SiCl3OCH(CH2N(CH3)2)(CH3) fragment on Ni–Si-terminated NiSi (111) by optB88-vdW//rev-vdW-DF2 (remark: the same calculation in rev-vdW-DF2 missed its lab check) => adsorption energy (negative if bound) -1.61 eV, formation energy (against CH4(g), NH3(g), H2O(g), SiH4(g), HCl(g) and H2(g)) -0.64 eV
CHNH2* → CHNH* + H* on Co/Si-terminated CoSi(100) by harmonic transition-state theory on r2SCAN+rVV10//rev-vdW-DF2 (remark: the same calculation in rev-vdW-DF2 missed its lab check on barriers; the slab's lower magnetic state isn't used) => log10 of the forward rate constant in s⁻¹ (200 °C) 2.4, log10 of the forward rate constant in s⁻¹ (300 °C) 4.3, log10 of the forward rate constant in s⁻¹ (400 °C) 5.6, log10 of the backward rate constant in s⁻¹ (300 °C, per site at unit coverages) 5.4
model structure 2 for the SiO2-on-Si(001) system, Si dangling bond (backed by two O and one Si) (charge +1; at the interface; nearest its centre are Si at 0.0 Å, O at 1.6 Å and O at 1.6 Å) in a stack by PBEsol on HSE06 geometries (remark: atoms' shifts narrowly missed their lab check; one small model of the interface; the defect has rebonded away from its first site) => initial-state Si 2p binding-energy shift caused by the defect (one atom 4.0 Å from the defect's centre, the higher in value of 2 sorts there) 0.31 eV, initial-state O 1s binding-energy shift caused by the defect (one atom 4.0 Å from the defect's centre) 0.23 eV, initial-state O 1s binding-energy shift caused by the defect (one atom 4.1 Å from the defect's centre, the lower in value of 2 sorts there) 0.18 eV, initial-state O 1s binding-energy shift caused by the defect (one atom 4.1 Å from the defect's centre, the higher in value of 2 sorts there) 0.34 eV, initial-state Si 2p binding-energy shift caused by the defect (one atom 4.1 Å from the defect's centre) 0.24 eV
gaseous PBr2⁺, singlet, cation of: phosphorus dibromide by ωB97X-D3(BJ) => harmonic wavenumber (mode 1 of 3 in ascending order) 158 cm-1, harmonic wavenumber (mode 2 of 3 in ascending order) 496 cm-1, harmonic wavenumber (mode 3 of 3 in ascending order) 536 cm-1
bare Cu(111) slab, butyltrihydroxysilane adsorbed, 0.88 nm² cell by r2SCAN+rVV10 (remark: crowded by its periodic images) => shortest distance from the molecule's O to the surface's Cu 2.18 Å, net Bader charge of the adsorbed molecule -0.07 e
wurtzite AlN with Gd on 8.33% of the cation sites, (0001) film at -1% biaxial strain, one quasi-random Al44Gd4N48 cell by r2SCAN+rVV10 (remark: this method missed its lab check) => optical permittivity perpendicular to c 4.51, optical permittivity along c 4.69
self-trapped-hole peroxide state (q = +2) in a-In-Ga-Zn-O with In:Ga:Zn = 3:1:1, on atoms within a few Å of an O site at the top of the valence band, originally bonded to Zn at 1.96 Å, In at 1.99 Å, In at 2.23 Å by HISS (remark: a learned potential made the glass; not checked against measurements, and a related check on crystals missed; one site in one model) => transition level below conduction band (+2/0) 1.82 eV, transition level above valence band (+2/0) 1.30 eV
an interstitial O2 molecule in amorphous In-Ga oxide (In:Ga = 3:1), charge -1, as a superoxide ion, with O bonded to In at 2.28 Å, and O bonded to Ga at 2.20 Å, In at 2.28 Å by DFT (r2SCAN) (remark: a learned potential made the glass) => O-O bond length 1.324 Å, highest harmonic wavenumber of the defect's atoms, with the host held 1169 cm-1, mean Bader charge of that O -0.41 e
gas-phase dissociative electron attachment e⁻ + Hf(NH2)(NMe2)3 → Hf(NMe2)3⁻ + NH2 by PBE0-D3(BJ)//ωB97X-D3(BJ) (remark: not checked against measurements) => thermochemical threshold energy at 0 K 4.37 eV
gas-phase dissociative electron attachment e⁻ + SiF3(dmp) → SiF3⁻ + dmp, dmp: 3-dimethylaminopropyl by r2SCAN-D4//ωB97X-D3(BJ) (remark: not checked against measurements) => thermochemical threshold energy at 0 K 1.91 eV
the reaction SiF* + H* → HF* + Si* on Si-terminated IrSi(011) (axes b < a < c) by harmonic transition-state theory on optB88-vdW//rev-vdW-DF2 (remark: the same calculation in rev-vdW-DF2 missed its lab check on barriers) => log10 of the forward rate constant in s⁻¹ (200 °C, per site at unit coverages) -4.9, log10 of the forward rate constant in s⁻¹ (300 °C, per site at unit coverages) -1.8, log10 of the forward rate constant in s⁻¹ (400 °C, per site at unit coverages) 0.4, log10 of the backward rate constant in s⁻¹ (300 °C, per site at unit coverages) 9.9
the aqueous cleavage of the Ge-H bond of GeH2(SiH3)-H (a cluster model of SiGe) by HF2⁻, 3 further explicit waters, etchant at 1 mol/L, direct path with no adduct by ωB97M-V/SMD//B3LYP-D4 (remark: this method missed its lab check; ωB97M-V's barriers for Ge and SiGe are far above those from measured etch rates) => Gibbs energy barrier at 25 °C (largest rise from the reactants or any minimum reached first) 129.6 kJ/mol, log10 of the Eyring rate per bond in s⁻¹ (25 °C, 1 mol/L of etchant) -9.9, log10 of the second-order Eyring rate constant per bond in L mol⁻¹ s⁻¹ (25 °C, dilute limit) -9.9